Calculated properties

With Boltzmann equation in r²SCAN+rVV10, we obtain for Be2TeSe (space group I-42d) an off-diagonal fraction κOD/κL at room temperature (BTE, r2SCAN) of 0.45 %, a max-to-min anisotropy ratio of the phonon thermal conductivity at room temperature from r²SCAN BTE calculations of 1.01, a r2SCAN BTE phonon thermal conductivity κph in the direction of poorest heat conduction at room temperature of 44.26 W m-1 K-1, an average relative linewidth ⟨Γ/ω⟩ at room temperature from the r2SCAN phonon Boltzmann equation of 0.25 % and an isotropic average of the lattice thermal conductivity tensor at room temperature (Boltzmann transport, r2SCAN meta-GGA) of 44.42 W m-1 K-1.
Calculations on strontium metavanadate (space group Pbcn) with Boltzmann equation in r²SCAN yield an off-diagonal fraction κOD/κL at room temperature (BTE, r2SCAN) of 22.00 %, a max-to-min anisotropy ratio of the phonon thermal conductivity at room temperature from r²SCAN BTE calculations of 2.23, a r2SCAN BTE phonon thermal conductivity κph in the direction of poorest heat conduction at room temperature of 1.77 W m-1 K-1, an average relative linewidth ⟨Γ/ω⟩ at room temperature from the r2SCAN phonon Boltzmann equation of 3.00 % and an isotropic average of the lattice thermal conductivity tensor at room temperature (Boltzmann transport, r2SCAN meta-GGA) of 2.76 W m-1 K-1.
Calculations on La4O4TeS2 (space group Amm2) with Boltzmann equation in r²SCAN yield an off-diagonal fraction κOD/κL at room temperature (BTE, r2SCAN) of 3.43 %, a max-to-min anisotropy ratio of the phonon thermal conductivity at room temperature from r²SCAN BTE calculations of 2.14, a r2SCAN BTE phonon thermal conductivity κph in the direction of poorest heat conduction at room temperature of 3.11 W m-1 K-1, a mean phonon Γ/ω (r2SCAN, 300 K) of 1.9 % and an isotropic average of the lattice thermal conductivity at room temperature at the r2SCAN level of 5.36 W m-1 K-1.
Calculations on manganese gallium sulfide (space group I-4) with Boltzmann equation in r²SCAN+rVV10 yield an off-diagonal fraction κOD/κL at room temperature (BTE, r2SCAN) of 0.68 % and an average relative linewidth ⟨Γ/ω⟩ at room temperature from the r2SCAN phonon Boltzmann equation of 0.92 %.
Calculations on CdIn3AsTe4 (space group P1) with Boltzmann equation in r²SCAN yield an off-diagonal fraction κOD/κL at room temperature (BTE, r2SCAN) of 1.63 %, a max-to-min anisotropy ratio of the phonon thermal conductivity at room temperature from r²SCAN BTE calculations of 1.15, a r2SCAN BTE phonon thermal conductivity κph in the direction of poorest heat conduction at room temperature of 2.92 W m-1 K-1, an average relative linewidth ⟨Γ/ω⟩ at room temperature from the r2SCAN phonon Boltzmann equation of 1.34 % and an isotropic average of the lattice thermal conductivity at room temperature at the r2SCAN level of 3.1 W m-1 K-1.
Calculations on dibismuth triselenide (space group Pnma) with Boltzmann equation in r²SCAN+rVV10 yield an off-diagonal fraction κOD/κL at room temperature (BTE, r2SCAN) of 18.08 %, an average relative linewidth ⟨Γ/ω⟩ at room temperature from the r2SCAN phonon Boltzmann equation of 3.75 % and an isotropic average of the lattice thermal conductivity tensor at room temperature (Boltzmann transport, r2SCAN meta-GGA) of 0.91 W m-1 K-1. In experiments on Bi2Se3 (R-3m), the thermal conductivity is 2.4 W/(m K) (298 K).
With Boltzmann equation in r²SCAN+rVV10, we obtain for AgCdInSe3 (space group Cm) an off-diagonal fraction κOD/κL at room temperature (BTE, r2SCAN) of 12.79 %, a max-to-min anisotropy ratio of the phonon thermal conductivity at room temperature from r²SCAN BTE calculations of 1.61, a r2SCAN BTE phonon thermal conductivity κph in the direction of poorest heat conduction at room temperature of 0.63 W m-1 K-1, an average relative linewidth ⟨Γ/ω⟩ at room temperature from the r2SCAN phonon Boltzmann equation of 5.26 % and an average lattice thermal conductivity at room temperature (r2SCAN+rVV10) of 0.781 W m-1 K-1.
With Boltzmann equation in r²SCAN, we obtain for Lu2O2(O2) (space group C2/m) an off-diagonal fraction κOD/κL at room temperature (BTE, r2SCAN) of 0.75 %, a max-to-min anisotropy ratio of the phonon thermal conductivity at room temperature from r²SCAN BTE calculations of 1.25, a lattice thermal conductivity along the least conductive direction at room temperature (r2SCAN) of 18.1 W m-1 K-1, an average relative linewidth ⟨Γ/ω⟩ at room temperature from the r2SCAN phonon Boltzmann equation of 1.12 % and an isotropic average of the lattice thermal conductivity tensor at room temperature (Boltzmann transport, r2SCAN meta-GGA) of 20.81 W m-1 K-1.
With Boltzmann equation in r²SCAN+rVV10, we obtain for TaI2Cl2 (space group Immm) an off-diagonal fraction κOD/κL at room temperature (BTE, r2SCAN) of 2.25 %, a max-to-min anisotropy ratio of the phonon thermal conductivity at room temperature from r²SCAN BTE calculations of 6.43, a r2SCAN BTE phonon thermal conductivity κph in the direction of poorest heat conduction at room temperature of 0.84 W m-1 K-1, an average relative linewidth ⟨Γ/ω⟩ at room temperature from the r2SCAN phonon Boltzmann equation of 1.38 % and an isotropic average of the lattice thermal conductivity tensor at room temperature (Boltzmann transport, r2SCAN meta-GGA) of 2.36 W m-1 K-1.
Calculations on zinc selenite (space group Pnma) with Boltzmann equation in r²SCAN yield an off-diagonal fraction κOD/κL at room temperature (BTE, r2SCAN) of 22.33 %, a max-to-min anisotropy ratio of the phonon thermal conductivity at room temperature from r²SCAN BTE calculations of 1.24, a r2SCAN BTE phonon thermal conductivity κph in the direction of poorest heat conduction at room temperature of 1.76 W m-1 K-1, an average relative linewidth ⟨Γ/ω⟩ at room temperature from the r2SCAN phonon Boltzmann equation of 4.79 % and an isotropic average of the lattice thermal conductivity at room temperature at the r2SCAN level of 1.99 W m-1 K-1.
Calculations on Gd6WO12 (space group R-3) with Boltzmann equation in r²SCAN yield an off-diagonal fraction κOD/κL at room temperature (BTE, r2SCAN) of 11.02 % and a mean phonon Γ/ω (r2SCAN, 300 K) of 2.6 %.
Calculations on Mg3CdSe4 (space group P-43m) with Boltzmann equation in r²SCAN+rVV10 yield an off-diagonal fraction κOD/κL at room temperature (BTE, r2SCAN) of 2.00 %, a max-to-min anisotropy ratio of the phonon thermal conductivity at room temperature from r²SCAN BTE calculations of 1.00, a smallest principal value of the lattice thermal conductivity tensor at room temperature from r²SCAN with van der Waals interactions of 8.50 W m-1 K-1, an average relative linewidth ⟨Γ/ω⟩ at room temperature from the r2SCAN phonon Boltzmann equation of 0.80 % and an isotropic average of the lattice thermal conductivity tensor at room temperature (Boltzmann transport, r2SCAN meta-GGA) of 8.50 W m-1 K-1.
Calculations on chalcopyrite silver aluminum ditelluride with Boltzmann equation in r²SCAN+rVV10 yield an off-diagonal fraction κOD/κL at room temperature (BTE, r2SCAN) of 5.58 %, a max-to-min anisotropy ratio of the phonon thermal conductivity at room temperature from r²SCAN BTE calculations of 1.11, a r2SCAN BTE phonon thermal conductivity κph in the direction of poorest heat conduction at room temperature of 1.43 W m-1 K-1, an average relative linewidth ⟨Γ/ω⟩ at room temperature from the r2SCAN phonon Boltzmann equation of 2.72 % and an average lattice thermal conductivity at room temperature (r2SCAN+rVV10) of 1.53 W m-1 K-1.
With Boltzmann equation in r²SCAN, we obtain for huntite-type praseodymium aluminium borate an off-diagonal fraction κOD/κL at room temperature (BTE, r2SCAN) of 5.31 %, a max-to-min anisotropy ratio of the phonon thermal conductivity at room temperature from r²SCAN BTE calculations of 1.06, a r2SCAN BTE phonon thermal conductivity κph in the direction of poorest heat conduction at room temperature of 10.12 W m-1 K-1, an average relative linewidth ⟨Γ/ω⟩ at room temperature from the r2SCAN phonon Boltzmann equation of 1.03 % and an isotropic average of the lattice thermal conductivity at room temperature at the r2SCAN level of 10.5 W m-1 K-1.
With Boltzmann equation in r²SCAN+rVV10, we obtain for MgHgSe2 (space group Pmn21) an off-diagonal fraction κOD/κL at room temperature (BTE, r2SCAN) of 14.00 %, a max-to-min anisotropy ratio of the phonon thermal conductivity at room temperature from r²SCAN BTE calculations of 2.47, a r2SCAN BTE phonon thermal conductivity κph in the direction of poorest heat conduction at room temperature of 0.43 W m-1 K-1, an average relative linewidth ⟨Γ/ω⟩ at room temperature from the r2SCAN phonon Boltzmann equation of 6.10 % and an isotropic average of the lattice thermal conductivity tensor at room temperature (Boltzmann transport, r2SCAN meta-GGA) of 0.74 W m-1 K-1.
Calculations on Te4O9 (space group R-3) with Boltzmann equation in r²SCAN+rVV10 yield an off-diagonal fraction κOD/κL at room temperature (BTE, r2SCAN) of 12.37 %, a max-to-min anisotropy ratio of the phonon thermal conductivity at room temperature from r²SCAN BTE calculations of 2.61, a smallest principal value of the lattice thermal conductivity tensor at room temperature from r²SCAN with van der Waals interactions of 1.32 W m-1 K-1, an average frequency-normalised phonon broadening at room temperature from r2SCAN including dispersion interactions of 1.9 % and an isotropic average of the lattice thermal conductivity tensor at room temperature (Boltzmann transport, r2SCAN meta-GGA) of 2.72 W m-1 K-1.